melt-quenched amorphous Al40O60, Mn_Al | HSE06 (remark: this method missed its lab check; a learned potential made the glass) | standard deviation of the site distribution of vertical levels for the +1 to 0 transition, referenced to the valence band top 0.22 eV | standard deviation of the site distribution of vertical levels for the 0 to -1 transition, referenced to the valence band top 0.58 eV | standard deviation of the site distribution of vertical levels for the -1 to 0 transition, referenced to the valence band top 0.73 eV